Calculated properties

crystal	space group	system	functional	remark	result
ScAlCO	P6_3mc	N atom occupying a C lattice site (N_C), defect formation energy minimized over growth conditions	r2SCAN with HSE06 band edges	further charges may be stable	midgap formation energy 0.11 eV
ScTi5	P-62m	-	DFT (r2SCAN)	-	number of electrons outside the atoms per formula unit 0.29
cubic yttria	-	interstitial O (O_i), defect formation energy minimized over growth conditions	r2SCAN with HSE06 band edges	-	midgap formation energy 0.21 eV
Y5AlSi2	I4/mcm	-	DFT (r2SCAN)	-	resistivity × MFP, worst axis 66.8 ×10⁻¹⁶ Ω m²
KScH2As2O8	C2/c	for T = 300 K	DFT (r2SCAN)	-	median mean free path (MFP) of heat-conducting phonons 2.0 nm; median lifetime of the phonons responsible for heat conduction 1.3 ps
AgZn2GaSe4	I-42m	-	DFT (r2SCAN)	-	m_pol (holes) 0.77 m₀
MnVSe3	P21/m	-	DFT (r2SCAN)	-	calculated energy gap Eg in the insulating spin channel 0.92 eV
Sr2Pt2Cd	Immm	-	DFT (r2SCAN)	-	Vzz at the Pt nucleus -25.9 ×10²¹ V/m²; electric field gradient asymmetry η at the platinum nucleus 0.97
Cu2ZnSnSe2S2	Fmm2	-	GW (G0W0@HSE06)	-	calculated smallest direct band-gap energy Eg,dir 1.14 eV; calculated SOC-corrected band gap 1.14 eV; calculated minimum vertical band gap in the presence of SOC 1.14 eV
CuAuGa2Te4	I-42m	197Au Mössbauer spectrum	r2SCAN+rVV10	-	Au Mössbauer ΔEQ -0.14 mm/s; Vzz at the Au nucleus -1.31 ×10²¹ V/m²; electric field gradient asymmetry η at the gold nucleus 0.00
Ag3OsCl2F6	C2/m	-	DFT (r2SCAN)	-	Vzz at the Os nucleus 5.05 ×10²¹ V/m²; electric field gradient asymmetry η at the osmium nucleus 0.89; unsigned quadrupole coupling constant (QCC) of Os 105 MHz; max. NQR freq. (Os) 59.1 MHz
La2Ir2Ge2C	C2/m	-	DFT (r2SCAN)	-	Vzz at the Ir nucleus -5.59 ×10²¹ V/m²; electric field gradient asymmetry η at the iridium nucleus 0.68